First-principles data

- clean MgO(100), ligand transfer O* + TiF4 → O-TiF3* + F*, which hands F to a top Mg atom (originally bonded to 5 O), periodic surface cell, 1.41 nm² in area: r2SCAN+rVV10 (remark: the saddle may be that of another motion) Bader charge of the reacting Mg atom at the transition state 1.76 e, Bader charge of the reacting O atom at the transition state -1.33 e, Bader charge of the reacting Ti atom at the transition state 2.34 e, Bader charge of the reacting F atom at the transition state -0.92 e